Simulation summary

BaNiCu in P21/m by r2SCAN+rVV10 → net magnetic moment μ 0.0 Bohr magnetons per atom
hexagonal Zr3Ti2Ga3 in P63/mcm by r2SCAN meta-GGA → imaginary part of the dielectric constant due to interband transitions at 3 eV 13, imaginary part of the dielectric constant due to interband transitions at 5 eV 7.7